Calculated properties

r²SCAN+rVV10 gives orthorhombic HgBaK2Sb2 (space group Pmc21, No. 26) a Vzz(Ba) of 5.09 ×10²¹ V/m², a (Vxx − Vyy)/Vzz at the Ba site of 0.05, a modulus of the barium nuclear quadrupole coupling e²Qq/h of 29.1 MHz and a highest pure quadrupole resonance frequency of barium of 14.5 MHz.

r²SCAN+rVV10 gives rhombohedral Mo6YTe8 (space group R-3, No. 148) a Vzz(Y) of -7.31 ×10²¹ V/m², a (Vxx − Vyy)/Vzz at the Y site of 0.00, a Vzz(Mo) of -3.62 ×10²¹ V/m², a (Vxx − Vyy)/Vzz at the Mo site of 0.69, a modulus of the molybdenum nuclear quadrupole coupling e²Qq/h of 1.92 MHz and a highest pure quadrupole resonance frequency of molybdenum of 0.536 MHz.

DFT (r2SCAN) gives tetragonal Zn3Ag2Zr (space group P4/mmm, No. 123) a Vzz(Zr) of 3.71 ×10²¹ V/m², a (Vxx − Vyy)/Vzz at the Zr site of 0.00, a modulus of the zirconium nuclear quadrupole coupling e²Qq/h of 15.8 MHz, a highest pure quadrupole resonance frequency of zirconium of 4.73 MHz, a Vzz(Ag) of -0.49 ×10²¹ V/m² and a (Vxx − Vyy)/Vzz at the Ag site of 0.00.

r²SCAN+rVV10 predicts that hexagonal BiAg (space group P63/mmc, No. 194) has a Vzz(Ag) of -2.90 ×10²¹ V/m², a (Vxx − Vyy)/Vzz at the Ag site of 0.00, a Vzz(Bi) of 13.8 ×10²¹ V/m², a (Vxx − Vyy)/Vzz at the Bi site of 0.00, a modulus of the bismuth nuclear quadrupole coupling e²Qq/h of 141 MHz and a highest pure quadrupole resonance frequency of bismuth of 23.4 MHz.

DFT (r2SCAN) gives orthorhombic Ru5Hf2B4 (space group Pbam, No. 55) a Vzz(Hf) of 15.2 ×10²¹ V/m², a (Vxx − Vyy)/Vzz at the Hf site of 0.21, a modulus of the hafnium nuclear quadrupole coupling e²Qq/h of 1238 MHz and a highest pure quadrupole resonance frequency of hafnium of 264 MHz.

DFT (r2SCAN) gives orthorhombic Sc3Se (space group Cmcm, No. 63) a Vzz(Se) of -6.06 ×10²¹ V/m² and a (Vxx − Vyy)/Vzz at the Se site of 0.20.

r²SCAN+U predicts that tetragonal CuSr2O2Cl2 (space group I4/mmm, No. 139) has a Vzz(Sr) of -0.165 ×10²¹ V/m², a (Vxx − Vyy)/Vzz at the Sr site of 0.00, a modulus of the strontium nuclear quadrupole coupling e²Qq/h of 1.22 MHz, a highest pure quadrupole resonance frequency of strontium of 0.203 MHz, a Vzz(Cu) of -9.89 ×10²¹ V/m² and a (Vxx − Vyy)/Vzz at the Cu site of 0.00.

DFT (r2SCAN) gives Sr2Ir2In3 (space group C2/m) a Vzz(Sr) of -7.98 ×10²¹ V/m², a (Vxx − Vyy)/Vzz at the Sr site of 0.31, a modulus of the strontium nuclear quadrupole coupling e²Qq/h of 58.9 MHz and a highest pure quadrupole resonance frequency of strontium of 9.74 MHz.